GaBAsSb [Cc] was studied in PET-OMAD-S (machine-learned potential) (remark: without LO-TO splitting), where its highest optical phonon frequency at Γ equals 588 cm⁻¹.
HfAuIn [F-43m] (-1% biaxial strain in the (001) plane) was studied in PBEsol on HSE06 bands + spin-orbit coupling, where its directionally averaged electron mobility at 300 K equals 429.0 cm² V⁻¹ s⁻¹, its 300 K electron mobility averaged within the strain plane equals 396.3 cm² V⁻¹ s⁻¹, its μ$_n$ (300 K, normal to strain plane) equals 494.5 cm² V⁻¹ s⁻¹, its direction-averaged hole drift mobility at 300 K equals 96.42 cm² V⁻¹ s⁻¹, its hole mobility at 300 K averaged over directions in the strained plane equals 101.7 cm² V⁻¹ s⁻¹ and its hole mobility μ$_⊥$ at 300 K (perpendicular to the strain plane) equals 85.80 cm² V⁻¹ s⁻¹.